HfS2Se2V in Pm, no. 6; vdW-DF2; magnetic moment: 0.18 μB per atom
iron nickel boride FeNiB2 in P21/m, no. 11, (010) face, 9.0 Å thick; r2SCAN meta-GGA; magnetic moment: 0.33 μB per atom
monoclinic tricobalt tetraselenide; HISS; magnetic moment: 0.43 μB per atom
CrFe2Pd8 in C2/m, (001) surface, 11.6 Å film; HISS (remark: not the ground state); magnetic moment: 1.13 μB per atom
Sc2ZrCo3 in P4/mmm, (101) surface, 11.8 Å film; HSEsol; magnetic moment: 0.27 μB per atom
Co-Cu-Al compound CoCu2Al3 in P3m1, no. 156; DFT-LDA; magnetic moment: 0.07 μB per atom
Fe-Ir-Zn compound Fe2Ir3Zn in P4/mmm, no. 123, (110) face, 5.7 Å thick; DFT (PBEsol); magnetic moment: 0.86 μB per atom
YScCuS2Te2O14 in P1; r2SCAN meta-GGA; magnetic moment: 0.05 μB per atom
Ca2FeO3Br in P4/nmm; r²SCAN+D3(BJ) (remark: not the ground state); magnetic moment: 0.67 μB per atom
manganese platinum telluride MnPtTe4 in P2/m, no. 10; WC; magnetic moment: 0.45 μB per atom
hafnium chromium boride Hf2CrB6 in P6/mmm, no. 191, (10-10) face, 18.4 Å thick; r2SCAN meta-GGA; magnetic moment: 0.19 μB per atom
CrMnIrSi in F-43m, (110) surface, 6.2 Å film; DFT (PBEsol) (remark: doubtful); magnetic moment: 1.06 μB per atom
Mn3Cr3Fe5Si5 in R3m; TM (remark: doubtful); magnetic moment: 0.19 μB per atom
dirubidium chromium tetrachloride in I4/mmm, no. 139; PBEsol+U; magnetic moment: 0.57 μB per atom
MnNiCu2 in I4/mmm, (100) surface, 5.3 Å film; DFT-LDA; magnetic moment: 1.05 μB per atom
MnCo2Se6 in C2/m, sheet, 2 layers; r²SCAN+rVV10; magnetic moment: 0.31 μB per atom
Li6Ce2BiAs3 in Cm; DFT (PBEsol); magnetic moment: 0.16 μB per atom
Fe-Co compound FeCo7 in P-6m2, no. 187; r2SCAN meta-GGA; magnetic moment: 1.87 μB per atom
Hf-Zr-Co compound Hf4ZrCo5 in P4/mmm, no. 123, (101) face, 9.2 Å thick; r²SCAN+rVV10; magnetic moment: 0.44 μB per atom
Mg-Ni compound MgNi5, thin film exposing the (010) face, slab thickness of about 11 Å; mBEEF; magnetic moment: 0.53 μB per atom
Cs2KCrBr6 in Fm-3m, (110) surface, 11.8 Å film; HSE12; magnetic moment: 0.30 μB per atom
Mn-Pd-Ga compound MnPd2Ga, thin film exposing the (100) face, ~8 Å slab cut parallel to {110} of the tetragonal parent structure, with In occupying the outermost Ga sites; DFT-LDA; magnetic moment: 1.04 μB per atom
Mn-Rh-In compound MnRh5In4 in P4/mmm, no. 123, (110) face, 4.5 Å thick; HSE06 hybrid DFT; magnetic moment: 0.52 μB per atom
ruthenium indium oxide RuInO4 in P2/c, no. 13, (001) face, 5.2 Å thick; HSEsol (remark: not the ground state); magnetic moment: 0.17 μB per atom
ytterbium chromium silicide YbCr2Si2 in I4/mmm, no. 139; mBEEF (remark: 4f moments left out); magnetic moment: 0.05 μB per atom
EuIrSn2 in Cmcm; r2SCAN meta-GGA; magnetic moment: 1.72 μB per atom
iron metagermanate clinopyroxene in C2/c, no. 15, (001) face, 7.5 Å thick; HSE12; magnetic moment: 0.80 μB per atom
Ti3Te4, (110) film, about 7 Å thick, with S for the outermost Te; DFT (PBEsol); magnetic moment: 0.10 μB per atom
Ru-Co-Ni compound RuCo3Ni3 in R3m, no. 160, (11-20) face, 5.0 Å thick; r2SCAN meta-GGA; magnetic moment: 1.19 μB per atom
Fe-Pt-Ni compound Fe4Pt4Ni in I4/mmm, no. 139, (110) face, 11.4 Å thick; HSE06 hybrid DFT (remark: doubtful: the run may have ended in a false, metastable or unconverged electronic or spin state); magnetic moment: 1.76 μB per atom
Zr6FeCo5 in Cmmm, (010) surface, 20.0 Å film; HISS; magnetic moment: 0.39 μB per atom
Fe9PtPd2 in P-3m1, (0001) surface, 19.1 Å film; DFT (PBEsol); magnetic moment: 2.08 μB per atom